When CTe2 (space group Pbcn) is calculated with PBEsol+D3 (remark: doubtful), the hole conductivity effective mass (directional harmonic mean) is 0.522 mₑ.

When Pd2PtC2 (space group #5) (-4.5% (010) biaxial strain, out-of-plane dimension fixed) is calculated with HSE06 hybrid DFT, the mean density of states in a window of roughly ±0.2 eV centred on EF is 0.236 states/eV per atom, the energy relative to the unstrained structure is 79.22 meV/atom and the average in-plane stress (tensile positive) is -25.83 GPa.

When Rb2TeO2F4 (space group #87) (under uniaxial strain of -0.75% in the [100] direction) is calculated with evGW@r²SCAN, the energy at which optical absorption first reaches 10 per micrometre is 9.420 eV, the reflectance at 589 nm is 2.883 %, the refractive index at 589 nm is 1.409, the extinction coefficient at 589 nm is 0.000, the refractive index at 193 nm is 1.468 and the extinction coefficient at 193 nm is 0.000.

We ran r2SCAN meta-GGA on NaPdAu3C6N6 (space group #149) and found that its D_calc is 5.110 g/cm3, its mean nearest-neighbour distance is 1.455 Å, its a is 6.335 Å, its c-axis lattice parameter is 8.196 Å and its average Na-site bond length (6 nearest neighbors) is 2.582 Å.

When Sc2S2Se (space group #166) is calculated with r²SCAN+D3(BJ), the electron effective mass is 0.82 mₑ.

When Ti5MnRh4 (space group P4/mmm) is calculated with DFT (PBEsol), the volume is 14.1 Å³/atom.

When CaZnGe (space group #194) is calculated with PET-OMat-S (machine-learned potential), the volume is 21.8 Å³/atom.

We ran DFT (PBEsol) on ordered Ba0.75Sr0.25Mg (space group #123) (under uniaxial strain of +3% in the [001] direction) and found that its volume is 38.2 Å³/atom.

We ran DFT-LDA on Ga2SnI6 (space group #146) and found that its calculated band-gap energy is 1.80 eV.

When Pd3Ni3GeSi5 (space group P4mm) is calculated with HSEsol, the volume is 12.7 Å³/atom.

We ran DD-RSH-CAM on ordered Sn0.5Ge0.5O (space group #7) and found that its energy at which optical absorption first reaches 10 per micrometre is 3.927 eV, its reflectance at 589 nm is 17.54 %, its refractive index at 589 nm is 2.441, its extinction coefficient at 589 nm is 0.000, its refractive index at 193 nm is 1.737 and its extinction coefficient at 193 nm is 1.218.

When BeCu2SnSe4 (space group #39) is calculated with r2SCAN meta-GGA, the calculated band-gap energy is 0.00 eV.

We ran DFT (PBEsol) on Hf2Ir2Co2InSn (space group #115) (keeping the Hf2Ir2Co2ZnIn lattice) and found that its net magnetic moment μ is 0.35 μ_B/atom.

We ran r²SCAN+D3(BJ) on In3GaSe3S (space group #160) (sheared by +1.2% between the [11-20] and [0001] axes) and found that its electron effective mass is 0.13 mₑ.

When BaAl2Ga2O7 (space group P63/m) (at 3 GPa) is calculated with DFT (PBEsol), the hole conductivity effective mass (directional harmonic mean) is 2.181 mₑ.

When C20H12Cl2N4O4 (space group #9) is calculated with rVV10, the mean radius of the first coordination shell around the chlorine site is 1.747 Å.